First-principles data

Calculations on interstitial Rh in amorphous Hf2Si2O5N2 (lowest-energy site per supercell, averaged over supercells) with r2SCAN (remark: not checked against measurements; a learned potential made the glass; charge or spin leaves the guest in some cells) yield a (3+/2+) thermodynamic transition level above the valence band edge of 0.84 eV.

With HSE06, we obtain for the Nb_Cd defect in CdTe (cadmium telluride) (remark: spin-orbit coupling matters here, and is left out; less sure for a partly filled d or f shell; a charge may not be stable) a (2+/+) thermodynamic transition level above the valence band edge of 0.05 eV and a (2+/+) thermodynamic transition level below the conduction band edge of 1.53 eV.

With DD-r²SCAN, we obtain for the P_Si–Mg_Si center in alpha-quartz silica (P3_221) (total magnetic moment 0 μB for q = +1 and 1 μB for q = 0, metastable configuration at q = 0) (remark: it has rearranged away from the named sites) a (+/0) thermodynamic transition level above the valence band edge of 2.57 eV and a (+/0) thermodynamic transition level below the conduction band edge of 8.02 eV.

With DD-RSH-CAM, we obtain for the Cr_i defect in monoclinic arsenic triselenide (P2_1/c) (remark: a lower state may be missing; less sure for a partly filled d or f shell; the guest may have taken a host atom's site; this method missed its lab check) a (+/2-) thermodynamic transition level above the valence band edge of 1.59 eV and a (+/2-) thermodynamic transition level below the conduction band edge of 0.57 eV.

With dielectric-dependent range-separated hybrid r²SCAN, we obtain for F on S's site in free-standing monolayer WS2 (2H) under 2% biaxial compression (remark: such values missed their lab check) a (+/0) thermodynamic transition level above the valence band edge of 1.56 eV, a (+/0) thermodynamic transition level below the conduction band edge of 1.56 eV, an ε(+1/0) − E_vac of -4.80 eV, a (0/-) thermodynamic transition level above the valence band edge of 2.47 eV, a (0/-) thermodynamic transition level below the conduction band edge of 0.65 eV and an ε(0/-1) − E_vac of -3.89 eV.

Calculations on the Fe_i defect in CuAu-I GaAlAs2 (ordered phase of the alloy) with DD-RSH-CAM (remark: a lower state may be missing; a less sure level; may be too deep; less sure for a partly filled d or f shell; this method missed its lab check) yield a (+/0) thermodynamic transition level above the valence band edge of 1.94 eV and a (+/0) thermodynamic transition level below the conduction band edge of 0.07 eV.

With DD-RSH-CAM, we obtain for Cr on Mg's site in MgZnO2 (Pmc21) (an ordered alloy) (remark: less sure for a partly filled d or f shell; the host's gap may be too wide; this method missed its lab check) a (2+/+) thermodynamic transition level above the valence band edge of 2.35 eV, a (2+/+) thermodynamic transition level below the conduction band edge of 3.38 eV, a (+/0) thermodynamic transition level above the valence band edge of 4.31 eV and a (+/0) thermodynamic transition level below the conduction band edge of 1.42 eV.

With HSE06, we obtain for the Pb_Al defect in normal spinel magnesium aluminate (remark: spin-orbit coupling matters here, and is left out; a charge may not be stable; the host's gap may be too narrow; this method missed its lab check) a (-/2-) thermodynamic transition level above the valence band edge of 7.12 eV and a (-/2-) thermodynamic transition level below the conduction band edge of 0.06 eV.

Calculations on the P_O defect in C-type yttrium oxide with HSE06 (remark: an unsure finite-size correction; the host's gap may be too narrow; not checked against measurements) yield a (7+/5+) thermodynamic transition level above the valence band edge of 1.10 eV and a (7+/5+) thermodynamic transition level below the conduction band edge of 4.55 eV.

With G₀W₀@r²SCAN + r²SCAN relaxation energies, we obtain for the Nb_B defect in c-boron nitride (remark: less sure for a partly filled d or f shell; an unsure finite-size correction; the host's gap may be too narrow; not converged with the cell's size; not checked against measurements) a (2+/+) thermodynamic transition level above the valence band edge of 2.27 eV.

With HSE06, we obtain for the Y_Hf–C_O center in monoclinic hafnium oxide (P2_1/c) (most stable geometry for each charge state) (remark: not checked against measurements) a (3+/2+) thermodynamic transition level above the valence band edge of 2.63 eV, a dε(+3/+2)/dP, referenced to the VBM of -24 meV/GPa and a d(E_C − E_T)/dp, +3/+2 level of 24 meV/GPa.

Calculations on the Gd_Hf defect in HfZrO4 (HZO) (P2_1) (ordered phase of the alloy) with HSE06 (remark: the host's gap may be too narrow; not checked against measurements; 4f levels left out) yield a (+/-) thermodynamic transition level above the valence band edge of 0.85 eV and a (+/-) thermodynamic transition level below the conduction band edge of 4.89 eV.

Calculations on the Cd_Al defect in luzonite Ga3AlAs4 (ordered phase of the alloy) with HSE06 (remark: may be too deep; not checked against measurements) yield a (0/-) thermodynamic transition level above the valence band edge of 0.23 eV and a (0/-) thermodynamic transition level below the conduction band edge of 1.44 eV.

With r²SCAN with HSE06 band edges, we obtain for the Ag_La defect in hexagonal lanthanum oxide (remark: less sure for a partly filled d or f shell; r2SCAN misplaces the host's 4f levels; a lower state may be missing; the host's gap may be too narrow) a (2-/4-) thermodynamic transition level above the valence band edge of 4.54 eV and a (2-/4-) thermodynamic transition level below the conduction band edge of 0.74 eV.

With r2SCAN, we obtain for the Os_Mg defect in MgO (magnesium oxide) (total magnetization (μB): 3 for q = +3, 2 for q = +2) (remark: this method missed its lab check) a (3+/2+) thermodynamic transition level above the valence band edge of 0.82 eV and a (3+/2+) thermodynamic transition level below the conduction band edge of 4.87 eV.

With HSE06, we obtain for the Pt_Ga defect in GaP (gallium phosphide) (most stable geometry for each charge state) (remark: the spin is unsure; not checked against measurements) a (+/0) thermodynamic transition level above the valence band edge of 0.29 eV, a dε(+1/0)/dP, referenced to the VBM of 2 meV/GPa and a d(E_C − E_T)/dp, +1/0 level of -22 meV/GPa.

With HISS, we obtain for In on Ga's site next to interstitial H in wurtzite GaN (P63mc) (net spin 1 μB at charge 0 and 0 μB at charge -1, in a metastable form at charge 0) (remark: one charge is never the lowest (negative U); the pair isn't bound at some charges; this method missed its lab check) a (0/-) thermodynamic transition level above the valence band edge of 2.28 eV and a (0/-) thermodynamic transition level below the conduction band edge of 1.78 eV.

Calculations on the Ta_i defect in alpha-alumina (R-3c) with DD-RSH-CAM (remark: a lower state may be missing; the guest may have taken a host atom's site; spin-orbit coupling matters here, and is left out; less sure for a partly filled d or f shell; an unsure finite-size correction; the host's gap may be too wide; this method missed its lab check) yield a (5+/4+) thermodynamic transition level above the valence band edge of 4.25 eV.

Calculations on the Au_i defect in fluorite calcium fluoride with DD-RSH-CAM (remark: a lower state may be missing; the guest may have taken a host atom's site; spin-orbit coupling matters here, and is left out; less sure for a partly filled d or f shell; the host's gap may be too wide; this method missed its lab check) yield a (2+/+) thermodynamic transition level above the valence band edge of 5.13 eV, a (2+/+) thermodynamic transition level below the conduction band edge of 8.21 eV, a (+/-) thermodynamic transition level above the valence band edge of 8.87 eV and a (+/-) thermodynamic transition level below the conduction band edge of 4.47 eV.

Calculations on vanadium incorporated on the Si sublattice neighboring Sc incorporated on the Si sublattice in 4H-silicon carbide (most stable geometry for each charge state) with r2SCAN (remark: its two charges lie on unlike sites or axes; not checked against measurements) yield a (0/-) thermodynamic transition level above the valence band edge of 1.51 eV, a dε(0/-1)/dP, referenced to the VBM of 12 meV/GPa and a d(E_C − E_T)/dp, 0/-1 level of -10 meV/GPa.

Calculations on the Se_P defect in InAl3P4 (P-43m) (ordered phase of the alloy) with r²SCAN with HSE06 band edges + a hydrogenic model with r²SCAN's band mass (remark: the host's gap may be too narrow; this method missed its lab check) yield a (+/0) thermodynamic transition level above the valence band edge of 2.32 eV and a (+/0) thermodynamic transition level below the conduction band edge of 0.08 eV.

Calculations on the Be_Al defect in Al2SbAs (P-4m2) (ordered phase of the alloy) with r²SCAN+rVV10 with HSE06 band edges (remark: spin-orbit coupling matters here, and is left out; may be too deep; only probably shallow; this method missed its lab check) yield a (0/-) thermodynamic transition level above the valence band edge of 0.11 eV and a (0/-) thermodynamic transition level below the conduction band edge of 1.22 eV.

With r2SCAN, we obtain for Pt on Si's site next to Te on Si's site in diamond cubic Si (Fd-3m) (in its lowest form at each charge) (remark: the spin is unsure) a (+/0) thermodynamic transition level above the valence band edge of 0.45 eV, a dε(+1/0)/dP, referenced to the VBM of -2 meV/GPa and a d(E_C − E_T)/dp, +1/0 level of -15 meV/GPa.

Calculations on Cd on C's site in Si2CN4 (Aea2) with r²SCAN with HSE06 band edges (remark: an unsure finite-size correction; the host's gap may be too narrow) yield a (3+/2+) thermodynamic transition level above the valence band edge of 1.05 eV and a (3+/2+) thermodynamic transition level below the conduction band edge of 4.72 eV.

Calculations on the Pd_Ge defect in Ge (germanium) (total magnetization (μB): 1 for q = +1, 0 for q = 0) with r2SCAN (remark: the spin is unsure; one charge would lose its carrier to a band; this method missed its lab check) yield a (+/0) thermodynamic transition level above the valence band edge of -0.02 eV and a (+/0) thermodynamic transition level below the conduction band edge of 0.46 eV.

With HSE06, we obtain for the K_i defect in wurtzite beryllium oxide (remark: a lower state may be missing; the carriers may be the host's own; the host's gap may be too narrow; this method missed its lab check) a (+/0) thermodynamic transition level above the valence band edge of 6.92 eV and a (+/0) thermodynamic transition level below the conduction band edge of 2.65 eV.

With r2SCAN, we obtain for the Ti_Al defect in AlAs (aluminum arsenide) (most stable geometry for each charge state) (remark: not checked against measurements) a (+/0) thermodynamic transition level above the valence band edge of 0.75 eV, a dε(+1/0)/dP, referenced to the VBM of 12 meV/GPa and a d(E_C − E_T)/dp, +1/0 level of -31 meV/GPa.

With HSE06, we obtain for the Mn_Ti defect in rutile titanium dioxide (total magnetization (μB): 4 for q = -1, 5 for q = -2) (remark: depends on the cell's size) a (-/2-) thermodynamic transition level above the valence band edge of 2.38 eV and a (-/2-) thermodynamic transition level below the conduction band edge of 1.04 eV.

Calculations on the Ru_Zn defect in ZnO (zinc oxide) with HSE06 (remark: less sure for a partly filled d or f shell; the host's gap may be too narrow) yield a (2+/+) thermodynamic transition level above the valence band edge of 1.81 eV and a (2+/+) thermodynamic transition level below the conduction band edge of 0.73 eV.

Calculations on the Hf_Sb defect in orthorhombic antimony selenide (4c Wyckoff site, 5 Se neighbors, mean distance 2.84 Å) with HSE06 (remark: spin-orbit coupling matters here, and is left out; less sure for a partly filled d or f shell; this method missed its lab check) yield a (+/-) thermodynamic transition level above the valence band edge of 1.25 eV and a (+/-) thermodynamic transition level below the conduction band edge of 0.20 eV.

Calculations on interstitial Ru in Al7BN8 (Cm) (an ordered alloy) with HSE06 (remark: a lower state may be missing; less sure for a partly filled d or f shell; the carriers may be the host's own; a charge may not be stable; the host's gap may be too narrow; this method missed its lab check) yield a (-/2-) thermodynamic transition level above the valence band edge of 4.57 eV and a (-/2-) thermodynamic transition level below the conduction band edge of 0.48 eV.

Calculations on an Ag-atom interstitial in amorphous SiCN:H film material with hydrogen concentration of 21 at.% (lowest-energy site per supercell, averaged over supercells) with r2SCAN (remark: not checked against measurements; the glass is a bond-switching model; charge or spin leaves the guest in some cells; the guest binds to a flaw of the glass in some cells) yield a (+/0) thermodynamic transition level above the valence band edge of 1.35 eV.